DFT results

formula  functional  breaking C-H bond distance at the TS [angstrom]  abs(ν_imag) at the TS, rigid slab [cm⁻¹]  net Bader charge of the adsorbate at the transition state [e]  ΔZPE‡ (forward) [eV]
dissociation of adsorbed CH3CNHCH into adsorbed CH3CNHC and H on Ru(10-15)  rev-vdW-DF2  1.50  682  -0.68  -0.14